LAK on r2SCAN geometries run on a-InGaZnO₄ (cooling rate 270 K/ps), O atom (bonded to 2 In and 1 Ga; 3.18 Å from the defect) at an O vacancy holding two H (charge 0; as two H on metals; the missing O was bonded to 3 Zn; nearest metals Zn at 1.6 Å, Zn at 2.1 Å, Zn at 2.3 Å, Zn at 3.1 Å and In at 3.7 Å) (remark: such values missed their lab check; a learned potential made the glass) finished: electric quadrupole coupling constant C_Q of the O-17 nucleus = 4.10 MHz